Simulation summary

1. Ni3Si in #221, Au dissolved, rich limits set by the pure elements or spontaneous vacancies, ignoring other compounds: r2SCAN meta-GGA (remark: not checked against measurements) activation energy for interstitial diffusion at equilibrium under Ni-rich conditions, referenced to the most stable site 5.17 eV, activation energy for interstitial diffusion at equilibrium under Si-rich conditions, referenced to the most stable site 5.60 eV
2. molybdenum diffusion along the (10-13)[1-210] symmetric tilt grain boundary in hexagonal close-packed ruthenium: DFT (PBEsol) (remark: the same calculation in r2SCAN missed its lab check) [1-210] diffusion activation energy, migration plus any defect formation 3.49 eV, [30-3-2] diffusion activation energy, migration plus any defect formation 5.11 eV, activation energy in the easiest direction minus the bulk value -2.07 eV, minimum Q_gb plus segregation energy, relative to lattice diffusion -2.34 eV
3. monoclinic HfO2 in #14, complex of a Si substitutional on Hf and a W substitutional on Hf, charge -2, spin 1, about C1 symmetry, nucleus: Si with 3 O at 1.67 to 1.70 Å, part of the defect, 3.66 Å from the atom with the most spin: HSE06 hybrid DFT (remark: may be spin-contaminated; the isotropic part lacks core polarization) isotropic hyperfine constant a(²⁹Si) 811 MHz, anisotropic HF interaction constant b for ²⁹Si (defined by A∥ = a + 2b) 30.3 MHz
4. BP in #216, substitutional P on the B site at the B-core 30° Shockley partial, Burgers vector 1/6⟨112⟩, line along ⟨110⟩, glide plane (111), core structure: glide set, with its core atoms paired along the line, one defect per 12.8 Å of line: HSE06 on r2SCAN geometries (remark: the same calculation in r2SCAN missed its lab check in Si; includes the potential of a charged line, which depends on the cell) segregation energy to the dislocation for charge state +2, sign chosen so that positive means attraction 1.85 eV, segregation energy to the dislocation for charge state +1, sign chosen so that positive means attraction 1.82 eV
5. a-In-Zn-O (cation ratio In:Zn = 5:1), O atom (bonded to 3 In and 1 Zn at 2.05 to 2.30 Å), defect-free, quenched sample 7: r2SCAN meta-GGA (remark: such values missed their lab check; a learned potential made the glass) ¹⁷O quadrupole coupling constant (C_Q) -3.76 MHz, EFG tensor asymmetry 0.72
6. amorphous In-Ga oxide (In:Ga = 1:2), Ga atom (bonded to 5 O at 1.85 to 2.18 Å), defect-free, quenched sample 8: r2SCAN meta-GGA (remark: such values missed their lab check; a learned potential made the glass) ⁷¹Ga quadrupole coupling constant (C_Q) 24.3 MHz, EFG tensor asymmetry 0.81
7. B1 MgO, C substitutional on O, net spin 1 μB at charge +5 and 0 μB at charge +4: r2SCAN meta-GGA (remark: it has rearranged away from the named sites; one charge is never the lowest (negative U); an unsure charge correction; one charge would lose its carrier to a band; from an extrapolated curve; such barriers missed their lab check, and real ones can be far lower) non-radiative hole-capture barrier by Marcus theory, starting from charge state +4 0.93 eV
8. single-layer WS2 with an amorphous HfO2 overlayer, O vacancy (charge +2; 4.2 Å into the amorphous HfO2 from the interface; nearest its centre are O at 1.8 Å, Hf at 2.3 Å and O at 2.4 Å) in a stack: PBEsol on HSE06+D3(BJ) geometries (remark: atoms' shifts narrowly missed their lab check; one small model of the interface) initial-state O 1s binding energy shift due to the defect, for a single atom 2.8 Å from the defect centre 0.15 eV, initial-state O 1s binding energy shift due to the defect, for a single atom 2.9 Å from the defect centre 0.39 eV, defect-induced O 1s core-level binding energy shift (initial-state approximation, mean of 2 atoms at 3.1 Å from the defect centre, lower-valued of 2 groups there) 0.29 eV, average initial-state O 1s BE shift due to the defect for the 2 atoms in the higher-valued of 2 groups 3.1 Å from its center 0.35 eV, defect-induced O 1s BE shift without final-state effects (one atom 3.2 Å from the defect center, lower signed value of the 2 site types there) 0.26 eV, initial-state O 1s core-electron binding energy shift (ΔCEBE) induced by the defect on one atom lying 3.2 Å from its centre, the higher in value of 2 classes at that radius 0.40 eV